Calculated properties

single C atom inserted into amorphous Ti$_{42}$C$_{17}$N$_{41}$, averaged over supercells, rate-determining saddle of the easiest path percolating through the periodic cell by r2SCAN (remark: a learned potential made the glass) → distance from C to the nearest host atom 1.59 Å, coordination number of C 5